Computed values

Crystal; Space group; Theory; Remark; Formation energy [eV/atom]; experiment
La4PdPSe2; #10; LAK; doubtful: it includes the strain energy of another functional's geometry; -1.7; -
LuB2C; #55; PBEsol; -; -0.6; -
Ag2GeTe3; Cmc21; PBEsol; -; 0.0; -
Sn2Si5C6Ge; #160; LDA; -; 0.3; -
Ba2ScPd4Sb3; #115; r²SCAN; -; -0.9; -
Ru6TaMo5Ni4; #42; PBEsol; -; 0.0; -
In2Te3; R-3c; PET-OMAD-S (machine-learned potential); -; -0.2; In2Te3 (F-43m): formation enthalpy -45.8 kcal/mol (298 K)
Na3LiH12Si8O24; #1; PBEsol; doubtful: the cell isn't fully relaxed; -2.1; -